{"formula": "amorphous SiO₂ film surface with an areal OH density of 4.1/nm²", "case": "(diethylamino)trimethylsilane adsorbed, in-plane cell area 1.45 nm², pressure of the gas 10 Pa", "xc": "transition-state theory on r2SCAN+rVV10", "remark": "not checked against measurements; one patch of a glass that a learned potential made; the slab has a lower form", "log10 of the equilibrium site occupancy (fraction of sites) by the intact molecule at 250 °C, neglecting reactions": -5.2}